We ran ωB97X-D3(BJ) on gaseous ZrF4(AsH3) (name: (arsine)tetrafluorozirconium) and found that its largest F–Zr–F bond angle is 116 degrees.